We ran HSE06 on r2SCAN geometries on a Ga atom (bonded to 4 O; 3.24 Å from the defect) at interstitial H (charge +1; as a hydroxyl; nearest metals Ga at 2.4 Å, Ga at 2.5 Å, Zn at 2.7 Å, Ga at 3.0 Å and Ga at 3.1 Å) in InGaZnO<sub>4</sub> (amorphous) (remark: such values missed their lab check; a learned potential made the glass) and found that its C_Q(⁷¹Ga) is 11.0 MHz.